Computed values

Compound  System  Functional  Remark  ⁹¹Zr anisotropic hyperfine coupling constant b (A∥ = a + 2b) [MHz]
baddeleyite (ZrO2)  Ta–vacancy complex (Ta_Zr–Vac_O), charge 0, spin 1/2, on the O site with 4 Zr at a mean 2.21 Å, about C1 symmetry, nucleus: Zr with 6 O at 2.08 to 2.22 Å, 3.34 Å from the atom with the most spin  PBEsol on HSE06 geometries  hardly checked against measurements for such a metal; the isotropic part lacks core polarization  -3.37